Calculated properties

CF3/(2×2)-O/Ru(0001) with a quarter monolayer of hcp-site O (non-dissociative adsorption, θ = 0.99 nm⁻²) was studied in r²SCAN+rVV10, where its deformation energy of the surface equals 0.04 eV, its deformation energy of the adsorbate equals 0.37 eV, its interaction energy of the deformed adsorbate and surface equals -2.69 eV, its nonlocal dispersion term of the adsorption energy equals -0.31 eV, its zero-point energy change on adsorption equals 0.02 eV and its highest harmonic wavenumber of the adsorbate equals 1026 cm-1.